With OFR2, we obtain for Te_S (next to 3 Pt) in Pt₃Sn₂S₂Se₈ (No. 156) (substitution level 1/6) a DOS within ~0.4 eV of E_F of 0.141 states/eV per atom.